| Formula | Case | Functional | Remark | Result |
|---|---|---|---|---|
| Ti on W's site in amorphous W50Si20N30 | mean over sites | r2SCAN | not checked against measurements; a learned potential made the glass | substitutional energy with respect to bulk titanium and bulk tungsten -2.07 eV |
| Au on Zr's site in amorphous ZrB2 | mean over sites | r2SCAN | not checked against measurements; a learned potential made the glass | substitutional energy with respect to bulk gold and bulk zirconium 2.89 eV |
| Y on Ta's site in amorphous Ta75Si25 | mean over sites | RPBE on r²SCAN geometries | not checked against measurements; a learned potential made the glass | substitutional energy with respect to bulk yttrium and bulk tantalum 1.82 eV |
| bismuth in place of an tantalum atom in amorphous Ru50Ta50 | arithmetic mean over sites | RPBE on r²SCAN geometries | not checked against measurements; a learned potential made the glass; only 2 sites gave a value | substitutional energy with respect to bulk bismuth and bulk tantalum 1.89 eV |
| substitutional S at the Si site 3.3 Å below the Ni/Si-terminated NiSi(010) surface | lattice parameters b < a < c | rev-vdW-DF2 | this method missed its lab check on pure metals | S_Si defect formation energy with chemical potentials from gas-phase H2S minus H2 for S and the elemental solid for Si 0.85 eV; impurity segregation energy, E(this site) − E(same site type 5.0 Å deep) 0.03 eV |
| zirconium in place of an nickel atom in amorphous Ni55W45 | arithmetic mean over sites | r2SCAN | not checked against measurements; a learned potential made the glass | substitutional energy with respect to bulk zirconium and bulk nickel 0.52 eV |
| Hf in place of one Ti atom 5.1 Å below the Si/Ti-terminated TiSi(210) surface | axes b < c < a | BEEF-vdW on rescaled rev-vdW-DF2 geometries | the same calculation in rev-vdW-DF2 missed its lab check on pure metals | substitutional energy of Hf at the Ti site (μ_Hf and μ_Ti from the pure solids) 0.11 eV |
| silver in place of an tungsten atom in amorphous Ni55W45 | arithmetic mean over sites | r2SCAN | not checked against measurements; a learned potential made the glass; only 1 site gave a value | substitutional energy with respect to bulk silver and bulk tungsten 1.53 eV |
| zinc in place of an iridium atom in amorphous Ir45Ta55 | arithmetic mean over sites | PBEsol on r²SCAN geometries | not checked against measurements; a learned potential made the glass; only 2 sites gave a value | substitutional energy with respect to bulk zinc and bulk iridium 0.78 eV |
| antimony in place of an tantalum atom in amorphous TaC | arithmetic mean over sites | r2SCAN | not checked against measurements; a learned potential made the glass | substitutional energy with respect to bulk antimony and bulk tantalum 4.34 eV |
| Ag in place of one Ti atom 2.8 Å below the Si/Ti-terminated C54-TiSi2(131) surface | axes a < b < c | rev-vdW-DF2 | this method missed its lab check on pure metals | substitutional energy of Ag at the Ti site (μ_Ag and μ_Ti from the pure solids) 3.21 eV; impurity segregation energy, E(this site) − E(same site type 4.6 Å deep) 0.20 eV |
| substitutional Sb at the Ru site 4.2 Å below the Al/Ru-terminated RuAl(110) surface | - | rev-vdW-DF2 | this method missed its lab check on pure metals | formation energy of substitutional Sb at the Ru site relative to SbH3(g) − 3/2 H2(g) and Ru(s) 0.28 eV |
| MnP-type RhSi(011) slab with one Pd-for-Si substitution 2.6 Å from its Si-terminated surface | lattice parameters b < a < c | BEEF-vdW on rescaled rev-vdW-DF2 geometries | the same calculation in rev-vdW-DF2 missed its lab check on pure metals | substitutional energy of Pd at the Si site (μ_Pd and μ_Si from the pure solids) 2.74 eV; impurity segregation energy, E(this site) − E(same site type 4.2 Å deep) -0.16 eV |
| one sulfur atom incorporated on the silicon sublattice of ScSi at 0.4 Å below the scandium-terminated (010) face | cell axes ordered c < a < b, S displaced from the lattice site after relaxation | rev-vdW-DF2 | this method missed its lab check on pure metals | S_Si defect formation energy with chemical potentials from gas-phase H2S minus H2 for S and the elemental solid for Si -1.85 eV |
| Na on W's site in amorphous W50Si20N30 | mean over sites | PBEsol on r²SCAN geometries | not checked against measurements; a learned potential made the glass | substitutional energy with respect to bulk sodium and bulk tungsten 1.74 eV |
| W(100) slab with a single Sc-for-W substitution at 1.5 Å depth | - | RPBE on rescaled rev-vdW-DF2 geometries | the same calculation in rev-vdW-DF2 missed its lab check on pure metals | substitutional energy of Sc at the W site (μ_Sc and μ_W from the pure solids) 0.64 eV; impurity segregation energy, E(this site) − E(same site type 4.6 Å deep) -0.13 eV |
| one zirconium atom incorporated on the platinum sublattice of PtSi at 4.0 Å below the silicon-terminated (011) face | lattice parameters b < a < c | RPBE on rescaled rev-vdW-DF2 geometries | the same calculation in rev-vdW-DF2 missed its lab check on pure metals | substitutional energy of Zr at the Pt site (μ_Zr and μ_Pt from the pure solids) 0.64 eV |
| Mg in place of one Ru atom 2.3 Å below the stepped Ru(10-15) surface | - | BEEF-vdW on rescaled rev-vdW-DF2 geometries | the same calculation in rev-vdW-DF2 missed its lab check on pure metals | substitutional energy of Mg at the Ru site (μ_Mg and μ_Ru from the pure solids) 0.27 eV; impurity segregation energy, E(this site) − E(same site type 3.9 Å deep) -0.14 eV |
| substitutional Ir at the Co site 0.9 Å below the Co/Si-terminated CoSi(100) surface | - | BEEF-vdW on rescaled rev-vdW-DF2 geometries | the same calculation in rev-vdW-DF2 missed its lab check on pure metals; the clean slab may be magnetic | E_f(Ir_Co) vs. solid Ir and FM bulk Co -0.25 eV |
| Al_Ta in ε-TaN(10-11) (N termination, site depth 3.7 Å) | - | rev-vdW-DF2 | this method missed its lab check on pure metals | substitutional energy of Al at the Ta site (μ_Al and μ_Ta from the pure solids) 1.84 eV |
| lithium in place of an tantalum atom in amorphous Ta4N | arithmetic mean over sites | RPBE on r²SCAN geometries | not checked against measurements; a learned potential made the glass | substitutional energy with respect to bulk lithium and bulk tantalum 0.75 eV |
| one S_Ti substitutional defect at 2.2 Å depth under the TiN(100) surface | sulfur relaxes away from the ideal site | rev-vdW-DF2 | this method missed its lab check on pure metals; run without spin, though it may be magnetic; metastable, as the impurity lies over 1 eV lower away from the site | S_Ti defect formation energy with chemical potentials from gas-phase H2S minus H2 for S and the elemental solid for Ti 7.74 eV; impurity segregation energy, E(this site) − E(same site type 4.2 Å deep) 0.13 eV |
| Si-terminated NbSi2(10-12) surface with one Si atom at 0.4 Å depth replaced by Pd | - | rev-vdW-DF2 | this method missed its lab check on pure metals | substitutional energy of Pd at the Si site (μ_Pd and μ_Si from the pure solids) 0.63 eV; impurity segregation energy, E(this site) − E(same site type 4.1 Å deep) -0.76 eV |
| substitutional H at the Si site 2.6 Å below the Si/Ti-terminated Ti5Si3(0001) surface | H off-centre in the vacancy, vacancy formation energy included | rev-vdW-DF2 | this method missed its lab check on pure metals | H-for-Si substitution energy vs. ½ H2(g) and bulk Si 2.55 eV; impurity segregation energy, E(this site) − E(same site type 5.1 Å deep) -0.41 eV |